* Ni3PdPt4Si8 (No. 6), under biaxial strain of -0.8% in the (001) plane: GGA-PBE average DOS within approximately ±0.4 eV of the Fermi level 0.260 states/eV per atom
* AlRu8W3 (No. 160), keeping the Nb3Ru8Al lattice: GGA-PBEsol average DOS within approximately ±0.4 eV of the Fermi level 1.189 states/eV per atom